First-principles data

β-Si₃N₄(0001) surface with 6.0 NH₂/nm² and 6.0 NH/nm², reaction N-SiH(NMe2)2* + N → N-Si(NMe2)2* + NH (hydrogen abstraction by a radical; following N-H* + SiH(NMe2)3 → N-SiH(NMe2)2* + HNMe2; the grafted Si is bonded to one NH of the surface), lateral cell size 1.50 nm²; r2SCAN+rVV10 (remark: charges from the smooth valence density); Bader charge of the reacting Si atom at the transition state 2.55 e; Bader charge of the reacting H atom at the transition state 0.00 e; Bader charge of the reacting N atom at the transition state -0.32 e